Computed values

We ran HSE06 hybrid DFT on N substituting for Ge or Si at the PtSi(110)/Si0.5Ge0.5(111) interface (1.25×10¹⁴/cm²) (remark: another sort of site lies lower; the Fermi level reaches a band edge; a coarse k-mesh; an idealized interface; the same calculation in r2SCAN failed its lab check) and found that its change in n-type Schottky barrier height (doped − undoped) is -0.02 eV.
We ran r2SCAN meta-GGA on Sb_Si at the Er3Si5(0001)/Si(111) interface (1.3×10¹⁴/cm²) (remark: the Fermi level reaches a band edge; a lone dopant may differ; an idealized interface; this method failed its lab check) and found that its change in n-type Schottky barrier height (doped − undoped) is -0.06 eV.
We ran r2SCAN meta-GGA on O as an interstitial at the interface of TiN(111) on Si(111) (1.95×10¹⁴ per cm²) (remark: another sort of site lies lower; a lone dopant may differ; an idealized interface; this method failed its lab check) and found that its change in n-type Schottky barrier height (doped − undoped) is 0.20 eV.
When As in place of Si at the interface of CoSi(001) on Si(001) (1.35×10¹⁴ per cm²) is calculated with HSE06 hybrid DFT (remark: a nearly equal site gives another shift; an idealized interface; the same calculation in r2SCAN failed its lab check), the change in n-type Schottky barrier height (doped − undoped) is -0.23 eV.
When Sn_Ge at the TiGe2(010)/Ge(001) interface (1.24×10¹⁴/cm²) is calculated with r2SCAN meta-GGA (remark: the Fermi level reaches a band edge; an idealized interface; this method failed its lab check), the change in n-type Schottky barrier height (doped − undoped) is 0.02 eV.
When Sb_Si at the WSi2(110)/Si(111) interface (1.95×10¹⁴/cm²) is calculated with r2SCAN meta-GGA (remark: a nearly equal site gives another shift; the Fermi level reaches a band edge; an idealized interface; this method failed its lab check), the change in n-type Schottky barrier height (doped − undoped) is -0.28 eV.
We ran r2SCAN meta-GGA on Pd in place of Ni at the interface of NiSi(001) on Si(001) (1.12×10¹⁴ per cm²) (remark: an idealized interface; this method failed its lab check) and found that its change in n-type Schottky barrier height (doped − undoped) is -0.01 eV.
When Te in place of Ge at the interface of NiGe(101) on Ge(111) (0.9×10¹⁴ per cm²) is calculated with r2SCAN meta-GGA (remark: an idealized interface; this method failed its lab check), the change in n-type Schottky barrier height (doped − undoped) is -0.04 eV.